First-principles data

At the r2SCAN + Boltzmann transport with a constant relaxation time level, C36 Cr2Ti in P63/mmc (structure optimized with r2SCAN) (remark: this method missed its lab check on Hall coefficients for a constant mean free path; the mean Hall coefficient's sign depends on the scattering that is assumed) shows an ordinary weak-field Hall coefficient at 295 K (negative if electron-like) (field along a) of 0.783 ×10⁻¹⁰ m³/C, an ordinary weak-field Hall coefficient at 295 K (negative if electron-like) (field along c) of 4.84 ×10⁻¹⁰ m³/C and an ordinary weak-field Hall coefficient at 295 K (negative if electron-like) (averaged over directions) of 2.13 ×10⁻¹⁰ m³/C.
At the PBEsol + Boltzmann transport with a constant relaxation time level, Al7Au3Lu in R-3c (structure optimized with r2SCAN) (remark: the same calculation in r2SCAN missed its lab check on Hall coefficients for a constant mean free path; so anisotropic that a polycrystal's value can lie far from the mean) shows an ordinary weak-field Hall coefficient at 295 K (negative if electron-like) (field along a) of 8.48 ×10⁻¹⁰ m³/C, an ordinary weak-field Hall coefficient at 295 K (negative if electron-like) (field along c) of 1.47 ×10⁻¹⁰ m³/C and an ordinary weak-field Hall coefficient at 295 K (negative if electron-like) (averaged over directions) of 6.14 ×10⁻¹⁰ m³/C.
According to LAK + Boltzmann transport with a constant mean free path, Be2Hf in P6/mmm (structure optimized with r2SCAN) (remark: the same calculation in r2SCAN missed its lab check; the lattice has imaginary phonons at 295 K in one or more functionals) has an ordinary weak-field Hall coefficient at 295 K (negative if electron-like) (field along a) of 0.841 ×10⁻¹⁰ m³/C, an ordinary weak-field Hall coefficient at 295 K (negative if electron-like) (field along c) of 3.26 ×10⁻¹⁰ m³/C and an ordinary weak-field Hall coefficient at 295 K (negative if electron-like) (averaged over directions) of 1.65 ×10⁻¹⁰ m³/C.
According to r2SCAN + Boltzmann transport with a constant mean free path, PdLiH in P4/mmm (structure optimized with r2SCAN) (remark: this method missed its lab check; a component's sign depends on the scattering that is assumed) has an ordinary weak-field Hall coefficient at 295 K (negative if electron-like) (field along a) of -3.12 ×10⁻¹⁰ m³/C, an ordinary weak-field Hall coefficient at 295 K (negative if electron-like) (field along c) of 3.33 ×10⁻¹⁰ m³/C and an ordinary weak-field Hall coefficient at 295 K (negative if electron-like) (averaged over directions) of -0.967 ×10⁻¹⁰ m³/C.
According to HSE06 + Boltzmann transport with a constant relaxation time, TlMg2Li in Fm-3m (structure optimized with r2SCAN) (remark: the same calculation in r2SCAN missed its lab check on Hall coefficients for a constant mean free path; the lattice has imaginary phonons at 295 K in one or more functionals) has an ordinary weak-field Hall coefficient at 295 K (negative if electron-like) of 8.14 ×10⁻¹⁰ m³/C.
At the r2SCAN + Boltzmann transport with a constant mean free path level, YMgCu4 in F-43m (r2SCAN structure) (remark: this method missed its lab check) shows an ordinary weak-field Hall coefficient at 295 K (negative if electron-like) of -0.773 ×10⁻¹⁰ m³/C.
At the r2SCAN with spin–orbit coupling + Boltzmann transport with a constant relaxation time level, Tl2Au in I4/mcm (structure optimized with r2SCAN) (remark: the same calculation in r2SCAN missed its lab check on Hall coefficients for a constant mean free path) shows an ordinary weak-field Hall coefficient at 295 K (negative if electron-like) (field along a) of -2.46 ×10⁻¹⁰ m³/C, an ordinary weak-field Hall coefficient at 295 K (negative if electron-like) (field along c) of 0.494 ×10⁻¹⁰ m³/C and an ordinary weak-field Hall coefficient at 295 K (negative if electron-like) (averaged over directions) of -1.48 ×10⁻¹⁰ m³/C.
At the HSE06 + Boltzmann transport with a constant relaxation time level, LaOs2Si2 in I4/mmm (r2SCAN structure) (remark: the same calculation in r2SCAN missed its lab check on Hall coefficients for a constant mean free path; so anisotropic that a polycrystal's value can lie far from the mean) shows an ordinary weak-field Hall coefficient at 295 K (negative if electron-like) (field along a) of 4.36 ×10⁻¹⁰ m³/C, an ordinary weak-field Hall coefficient at 295 K (negative if electron-like) (field along c) of 2.94 ×10⁻¹⁰ m³/C and an ordinary weak-field Hall coefficient at 295 K (negative if electron-like) (averaged over directions) of 3.88 ×10⁻¹⁰ m³/C.
At the LAK + Boltzmann transport with a constant relaxation time level, Cd7Sc in Cmcm (crystal structure from r2SCAN, cell edges a, c, b in order of increasing length) (remark: the same calculation in r2SCAN missed its lab check on Hall coefficients for a constant mean free path; the mean Hall coefficient's sign depends on the scattering that is assumed) shows an ordinary weak-field Hall coefficient at 295 K (negative if electron-like) (field along a) of -2.05 ×10⁻¹⁰ m³/C, an ordinary weak-field Hall coefficient at 295 K (negative if electron-like) (field along b) of -3.01 ×10⁻¹⁰ m³/C, an ordinary weak-field Hall coefficient at 295 K (negative if electron-like) (field along c) of -3.78 ×10⁻¹⁰ m³/C and an ordinary weak-field Hall coefficient at 295 K (negative if electron-like) (averaged over directions) of -2.95 ×10⁻¹⁰ m³/C.
According to r2SCAN + Boltzmann transport with a constant relaxation time, Lu3BC3 in Cmcm (r2SCAN-relaxed structure, a < b < c) (remark: this method missed its lab check on Hall coefficients for a constant mean free path) has an ordinary weak-field Hall coefficient at 295 K (negative if electron-like) (field along a) of -17.0 ×10⁻¹⁰ m³/C, an ordinary weak-field Hall coefficient at 295 K (negative if electron-like) (field along b) of -13.6 ×10⁻¹⁰ m³/C, an ordinary weak-field Hall coefficient at 295 K (negative if electron-like) (field along c) of 28.8 ×10⁻¹⁰ m³/C and an ordinary weak-field Hall coefficient at 295 K (negative if electron-like) (averaged over directions) of -0.631 ×10⁻¹⁰ m³/C.
At the r2SCAN + Boltzmann transport with a constant mean free path level, 1T-tantalum carbosulfide (structure optimized with r2SCAN) (remark: this method missed its lab check; without dispersion, so weakly bound layers or chains may lie too far apart; the mean Hall coefficient's sign depends on the scattering that is assumed; so anisotropic that a polycrystal's value can lie far from the mean; numerically unsure, as it hardly conducts in one direction) shows an ordinary weak-field Hall coefficient at 295 K (negative if electron-like) (field along a) of -5.23 ×10⁻¹⁰ m³/C, an ordinary weak-field Hall coefficient at 295 K (negative if electron-like) (field along c) of -4.61 ×10⁻¹⁰ m³/C and an ordinary weak-field Hall coefficient at 295 K (negative if electron-like) (averaged over directions) of -5.03 ×10⁻¹⁰ m³/C.
At the r2SCAN + Boltzmann transport with a constant relaxation time level, Ni2TaTeSe in Pnma (r²SCAN geometry, b < a < c setting) (remark: this method missed its lab check on Hall coefficients for a constant mean free path; without dispersion, so weakly bound layers or chains may lie too far apart; a component's sign depends on the scattering that is assumed; so anisotropic that a polycrystal's value can lie far from the mean; numerically unsure, as it hardly conducts in one direction) shows an ordinary weak-field Hall coefficient at 295 K (negative if electron-like) (field along a) of -1.92 ×10⁻¹⁰ m³/C, an ordinary weak-field Hall coefficient at 295 K (negative if electron-like) (field along b) of 0.260 ×10⁻¹⁰ m³/C, an ordinary weak-field Hall coefficient at 295 K (negative if electron-like) (field along c) of 6.17 ×10⁻¹⁰ m³/C and an ordinary weak-field Hall coefficient at 295 K (negative if electron-like) (averaged over directions) of 1.51 ×10⁻¹⁰ m³/C.
According to PBEsol + Boltzmann transport with a constant relaxation time, InHfCu2 in Fm-3m (structure optimized with r2SCAN) (remark: the same calculation in r2SCAN missed its lab check on Hall coefficients for a constant mean free path) has an ordinary weak-field Hall coefficient at 295 K (negative if electron-like) of -2.44 ×10⁻¹⁰ m³/C.
According to PBEsol + Boltzmann transport with a constant relaxation time, IrSb in P63/mmc (r2SCAN structure) (remark: the same calculation in r2SCAN missed its lab check on Hall coefficients for a constant mean free path; the lattice has imaginary phonons at 295 K in one or more functionals; a component's sign depends on the scattering that is assumed) has an ordinary weak-field Hall coefficient at 295 K (negative if electron-like) (field along a) of 0.328 ×10⁻¹⁰ m³/C, an ordinary weak-field Hall coefficient at 295 K (negative if electron-like) (field along c) of 1.89 ×10⁻¹⁰ m³/C and an ordinary weak-field Hall coefficient at 295 K (negative if electron-like) (averaged over directions) of 0.847 ×10⁻¹⁰ m³/C.
At the r2SCAN with spin–orbit coupling + Boltzmann transport with a constant relaxation time level, Ga2PdLi in Fm-3m (structure optimized with r2SCAN) (remark: the same calculation in r2SCAN missed its lab check on Hall coefficients for a constant mean free path) shows an ordinary weak-field Hall coefficient at 295 K (negative if electron-like) of 1.32 ×10⁻¹⁰ m³/C.
At the r2SCAN with spin–orbit coupling + Boltzmann transport with a constant relaxation time level, Hg3La in P63/mmc (structure optimized with r2SCAN) (remark: the same calculation in r2SCAN missed its lab check on Hall coefficients for a constant mean free path; the mean Hall coefficient's sign depends on the scattering that is assumed) shows an ordinary weak-field Hall coefficient at 295 K (negative if electron-like) (field along a) of -2.61 ×10⁻¹⁰ m³/C, an ordinary weak-field Hall coefficient at 295 K (negative if electron-like) (field along c) of -3.03 ×10⁻¹⁰ m³/C and an ordinary weak-field Hall coefficient at 295 K (negative if electron-like) (averaged over directions) of -2.75 ×10⁻¹⁰ m³/C.
According to HSE06 + Boltzmann transport with a constant relaxation time, Li2Sb in P-62c (structure optimized with r2SCAN) (remark: the same calculation in r2SCAN missed its lab check on Hall coefficients for a constant mean free path; this method found a gap on its coarse mesh, which may be false; a component's sign depends on the scattering that is assumed; may not be converged; so anisotropic that a polycrystal's value can lie far from the mean) has an ordinary weak-field Hall coefficient at 295 K (negative if electron-like) (field along a) of 10.6 ×10⁻¹⁰ m³/C, an ordinary weak-field Hall coefficient at 295 K (negative if electron-like) (field along c) of 34.8 ×10⁻¹⁰ m³/C and an ordinary weak-field Hall coefficient at 295 K (negative if electron-like) (averaged over directions) of 18.7 ×10⁻¹⁰ m³/C.
At the r2SCAN + Boltzmann transport with a constant relaxation time level, CaSn3 in Pm-3m (r2SCAN structure) (remark: this method missed its lab check on Hall coefficients for a constant mean free path; the lattice has imaginary phonons at 295 K in one or more functionals) shows an ordinary weak-field Hall coefficient at 295 K (negative if electron-like) of 4.32 ×10⁻¹⁰ m³/C.
At the PBEsol + Boltzmann transport with a constant relaxation time level, Ni4Ti3 in R-3 (structure optimized with r2SCAN) (remark: the same calculation in r2SCAN missed its lab check on Hall coefficients for a constant mean free path) shows an ordinary weak-field Hall coefficient at 295 K (negative if electron-like) (field along a) of 2.36 ×10⁻¹⁰ m³/C, an ordinary weak-field Hall coefficient at 295 K (negative if electron-like) (field along c) of 1.65 ×10⁻¹⁰ m³/C and an ordinary weak-field Hall coefficient at 295 K (negative if electron-like) (averaged over directions) of 2.13 ×10⁻¹⁰ m³/C.
According to r2SCAN + Boltzmann transport with a constant mean free path, PtTe in R-3m (structure optimized with r2SCAN) (remark: this method missed its lab check; without dispersion, so weakly bound layers or chains may lie too far apart) has an ordinary weak-field Hall coefficient at 295 K (negative if electron-like) (field along a) of 1.61 ×10⁻¹⁰ m³/C, an ordinary weak-field Hall coefficient at 295 K (negative if electron-like) (field along c) of 2.08 ×10⁻¹⁰ m³/C and an ordinary weak-field Hall coefficient at 295 K (negative if electron-like) (averaged over directions) of 1.77 ×10⁻¹⁰ m³/C.
At the LAK + Boltzmann transport with a constant mean free path level, half-Heusler RuHfSb (structure optimized with r2SCAN) (remark: the same calculation in r2SCAN missed its lab check) shows an ordinary weak-field Hall coefficient at 295 K (negative if electron-like) of 2.17 ×10⁻¹⁰ m³/C.
According to r2SCAN with spin–orbit coupling + Boltzmann transport with a constant relaxation time, Be2Zr in P6/mmm (structure optimized with r2SCAN) (remark: the same calculation in r2SCAN missed its lab check on Hall coefficients for a constant mean free path; the lattice has imaginary phonons at 295 K in one or more functionals) has an ordinary weak-field Hall coefficient at 295 K (negative if electron-like) (field along a) of 0.610 ×10⁻¹⁰ m³/C, an ordinary weak-field Hall coefficient at 295 K (negative if electron-like) (field along c) of 4.05 ×10⁻¹⁰ m³/C and an ordinary weak-field Hall coefficient at 295 K (negative if electron-like) (averaged over directions) of 1.76 ×10⁻¹⁰ m³/C.
At the HSE06 + Boltzmann transport with a constant relaxation time level, InPd2La in P63/mmc (structure optimized with r2SCAN) (remark: the same calculation in r2SCAN missed its lab check on Hall coefficients for a constant mean free path) shows an ordinary weak-field Hall coefficient at 295 K (negative if electron-like) (field along a) of -1.76 ×10⁻¹⁰ m³/C, an ordinary weak-field Hall coefficient at 295 K (negative if electron-like) (field along c) of -1.31 ×10⁻¹⁰ m³/C and an ordinary weak-field Hall coefficient at 295 K (negative if electron-like) (averaged over directions) of -1.61 ×10⁻¹⁰ m³/C.
At the r2SCAN + Boltzmann transport with a constant relaxation time level, Ru7Sc4Ge6 in Im-3m (structure optimized with r2SCAN) (remark: this method missed its lab check on Hall coefficients for a constant mean free path; the mean Hall coefficient's sign depends on the scattering that is assumed) shows an ordinary weak-field Hall coefficient at 295 K (negative if electron-like) of -6.74 ×10⁻¹⁰ m³/C.